Calculated properties

* In2Au2Sn [P-3m1]: GGA-PBEsol energy of formation -0.15 eV/atom
* NiMoO4 [Cmcm, #63]: r2SCAN+rVV10 (remark: doubtful) hole mass (harmonic mean over directions) 2.234 m_e
* (010)-oriented CaAg2ZnF8 surface [C2/m, #12], 10.3 Å thick layer: GGA-PBEsol density of states within about 0.2 eV of the Fermi level 0.503 states/eV per atom
* La2Pd4P3 [C2], neutral Pd vacancy (4-fold site), 36-atom cell, from the pure elements: HSE06 hybrid DFT (remark: doubtful: it includes the strain energy of another functional's geometry) defect formation energy 1.98 eV
* (100)-oriented Ta5Mo4 surface [I4/mmm, #139], 4.8 Å thick layer: EAM (force field) surface energy 2.39 J/m2
* SnC [P2/m, #10]: GGA-PBEsol (remark: doubtful: it relaxed to a cell whose proportions differ from the given one's by over 8%) density of states within about 0.4 eV of the Fermi level 0.077 states/eV per atom
* In6Ga2P3As5 [P1], neutral P vacancy (next to 2 Ga and 2 In), 32-atom cell, from the pure elements: BEEF-vdW (remark: doubtful: it includes the strain energy of another functional's geometry) defect formation energy 2.11 eV
* (100)-oriented Ag3Zn4Al4 surface [P-1, #2], 9.4 Å thick layer: r2SCAN+SOC density of states within about 0.2 eV of the Fermi level 0.318 states/eV per atom
* Y2Nb2C3 [P-1], neutral C vacancy (next to 3 Nb and 3 Y), 35-atom cell, from the pure elements: MACE-MPA-0 (machine-learned potential) defect formation energy 1.74 eV
* (010)-oriented Ru3Pt2Ag surface [Cm, #8], 4.1 Å thick layer: r2SCAN meta-GGA surface energy 2.28 J/m2
* Zr4InSiC2 [P-6m2, #187]: r2SCAN+D3(BJ) volume 17.1 Å³/atom
* beta-As2Te3 [R-3m], Lu substituting for Te (3-fold site), 1 in 21: HSE06+D3(BJ) (remark: doubtful: it includes the strain energy of another functional's geometry) substitution energy -1.74 eV
* (100)-oriented SrCa2Cu9 surface [C2/m, #12], 12.6 Å thick layer: HISS theoretical band gap 0.00 eV
* Na2LiTaS4 [P-42m], W substituting for Ta, 1 in 4: DFT-LDA net spin moment of the cell 1 μB, largest spin moment on one atom 0.519 μB
* Rb2VMnF6 [Fm-3m, #225], substitutional zirconium on the vanadium site, substitution level 1/4: r2SCAN meta-GGA (remark: doubtful: two programs disagree under PBEsol) substitution energy 1.52 eV
* HfRuGa5 [P4/mmm, #123], substitutional titanium on the hafnium site, substitution level 1/4: HSE06 hybrid DFT density of states within about 0.4 eV of the Fermi level 0.289 states/eV per atom
* Sc2Zr3Zn2 [R3m], (11-20) surface, 11.9 Å film: GGA-PBEsol density of states within about 0.2 eV of the Fermi level 1.082 states/eV per atom
* FePd2Ni6 [C2/m, #12]: HISS net moment 1.03 μB/atom
* Ag2Ga2SO3 [C2, #5]: HSE06 hybrid DFT theoretical band gap 1.72 eV
* MgCuSb [P63mc, #186]: PET-OMat-S (machine-learned potential) lowest optical phonon at the zone centre (negative if imaginary) 63.66 cm⁻¹
* Ge3C2 [Imm2, #44], neutral carbon monovacancy (site 2 of 2), 30-atom simulation cell, Ge-rich chemical potentials: PET-MAD-S 1.6 (machine-learned potential) defect formation energy 3.05 eV
* ScBi3O6 [P21/c, #14]: HSE06 hybrid DFT energy of formation -1.68 eV/atom
* (010)-oriented Hf2ZrIn3 surface [Cmmm, #65], 19.7 Å thick layer: WC (remark: doubtful) density of states within about 0.2 eV of the Fermi level 0.704 states/eV per atom
* (110)-oriented Heusler ErPd2Sn surface, 4.7 Å thick layer: GGA-PBEsol net moment 0.62 μB/atom